Calculated properties

1. 2H-MoS2 (P63/mmc), Ca on Mo's site: DD-RSH-CAM (remark: this charge state isn't settled) nearest-neighbour Ca–S distance, charge state -4 2.57 Å, Δr(Ca) from the lattice site, q = -4 0.02 Å